LaCoSi in P213 | DFT-PBE | shear modulus 26.8 GPa | E-modulus 73 GPa
FeGa2Se4 in P-42m | r2SCAN+rVV10 | shear modulus 27 GPa | E-modulus 68 GPa
BaAg2As2 in I4/mmm | DFT-r2SCAN | shear modulus 27 GPa | E-modulus 71 GPa
AcBr3 in P63/m | DFT-r2SCAN | shear modulus 14 GPa | E-modulus 36 GPa
ThOTe in P4/nmm | DFT-r2SCAN | shear modulus 29 GPa | E-modulus 68 GPa
CoAlO3 in C2/m | r2SCAN+U | shear modulus 105 GPa | E-modulus 270 GPa
Au7Cd in P-6m2 | DFT-r2SCAN | shear modulus 20 GPa | E-modulus 57 GPa
WNiSi in Cmcm | DFT-r2SCAN | shear modulus 156 GPa | E-modulus 398 GPa